First-principles data

Q: What does MACE-MPA-0 (machine-learned potential) give for Hf3Pt2NiAl3 (P-62m)?
A: The elastic constant C44 is 96.21 GPa, the Poisson's ratio (Hill average) is 0.347, the longitudinal speed of sound in a polycrystal is 4.529 km/s, the transverse speed of sound in a polycrystal is 2.192 km/s and the elastic Debye temperature is 285.1 K.

Q: What does SevenNet-0 (machine-learned potential) give for AlIn2Zr3 (P4/mmm, tetragonal)?
A: The elastic constant C44 is 39.54 GPa, the Poisson's ratio (Hill average) is 0.404, the longitudinal speed of sound in a polycrystal is 4.230 km/s, the transverse speed of sound in a polycrystal is 1.699 km/s and the elastic Debye temperature is 206.4 K.

Q: What does MACE-MPA-0 (machine-learned potential) give for Ir4RuY5 (P4/mmm, tetragonal)?
A: The elastic constant C44 is 51.30 GPa, the Poisson's ratio (Hill average) is 0.343, the longitudinal speed of sound in a polycrystal is 4.167 km/s, the transverse speed of sound in a polycrystal is 2.036 km/s and the elastic Debye temperature is 249.8 K.

Q: What does PET-OMat-S (machine-learned potential) give for MnCo4Ge6 (I-42m)?
A: The elastic constant C44 is 66.89 GPa, the Poisson's ratio (Hill average) is 0.302, the longitudinal speed of sound in a polycrystal is 5.555 km/s, the transverse speed of sound in a polycrystal is 2.955 km/s and the elastic Debye temperature is 401.8 K.

Task: estimate the r²SCAN result for CrFe2V (F-43m, cubic) (remark: doubtful).
Answer: elastic constant C44 118.4 GPa, largest spin moment on one atom 2.741 μB and Poisson's ratio (Hill average) 0.219

Task: estimate the Stillinger-Weber (force field) result for Cd2SeTe (I-42d, tetragonal).
Answer: elastic constant C44 28.49 GPa, Poisson's ratio (Hill average) 0.280, longitudinal speed of sound in a polycrystal 3.711 km/s, transverse speed of sound in a polycrystal 2.053 km/s and elastic Debye temperature 217.5 K

Q: What does PBEsol give for CrMoV2 (Fm-3m, cubic)?
A: The elastic constant C44 is 43.87 GPa, the Poisson's ratio (Hill average) is 0.371, the longitudinal speed of sound in a polycrystal is 6.409 km/s, the transverse speed of sound in a polycrystal is 2.906 km/s and the elastic Debye temperature is 414.9 K.

Q: What does MACE-MPA-0 (machine-learned potential) give for Nb3Pt2Ti3 (R32, rhombohedral)?
A: The elastic constant C44 is 74.25 GPa, the highest zone-centre vibration of the computed cell is 269.3 cm⁻¹, the Poisson's ratio (Hill average) is 0.340, the longitudinal speed of sound in a polycrystal is 5.479 km/s, the transverse speed of sound in a polycrystal is 2.698 km/s and the elastic Debye temperature is 352.9 K.

Task: estimate the MACE-MPA-0 (machine-learned potential) result for SnZr8 (I4/mmm, tetragonal).
Answer: elastic constant C44 54.79 GPa, Poisson's ratio (Hill average) 0.363, longitudinal speed of sound in a polycrystal 4.387 km/s, transverse speed of sound in a polycrystal 2.036 km/s and elastic Debye temperature 241.0 K

Task: estimate the SevenNet-0 (machine-learned potential) result for Sc4Pt2Ag (R-3m).
Answer: elastic constant C44 25.27 GPa, Poisson's ratio (Hill average) 0.411, longitudinal speed of sound in a polycrystal 3.818 km/s, transverse speed of sound in a polycrystal 1.486 km/s and elastic Debye temperature 183.9 K

Q: What does rigid-ion Morse (force field) give for BaMgO2 (P3_121, trigonal)?
A: The elastic constant C44 is 31.12 GPa, the Poisson's ratio (Hill average) is 0.335, the longitudinal speed of sound in a polycrystal is 4.736 km/s, the transverse speed of sound in a polycrystal is 2.357 km/s and the elastic Debye temperature is 303.8 K.

Q: What does SevenNet-0 (machine-learned potential) give for BiGe2HfO8 (I-4m2, tetragonal)?
A: The elastic constant C44 is 51.75 GPa, the Poisson's ratio (Hill average) is 0.328, the longitudinal speed of sound in a polycrystal is 5.702 km/s, the transverse speed of sound in a polycrystal is 2.883 km/s and the elastic Debye temperature is 411.0 K.